{"compound": "LiGeTaO5", "space_group": "P21/c, monoclinic", "method": "r2SCAN", "shear modulus [GPa]": 57.6, "Young's modulus [GPa]": 148, "Poisson ratio": 0.29, "density [g/cm³]": 5.63, "hydrostatic bulk modulus [GPa]": 113, "universal anisotropy index": 1.2}
{"compound": "ScRhZn2", "space_group": "I4/mmm", "method": "r2SCAN", "states at the Fermi level [per eV per atom]": 0.30}
{"compound": "CsBSe3", "space_group": "P21/c, monoclinic", "method": "r2SCAN+rVV10 shifted to the HSE06 gap", "onset of direct absorption at 1 per μm [eV]": 2.88, "calculated onset above band gap [eV]": 0.24, "onset of direct absorption at 10 per μm [eV]": 3.11, "direct absorption at 589 nm [per μm]": 0.00, "efficiency of an ideal solar cell 0.5 μm thick by direct absorption [%]": 5.8}
{"compound": "Sc3ZnC", "space_group": "R-3c, rhombohedral", "method": "r2SCAN", "energy of formation [eV/atom]": -0.53}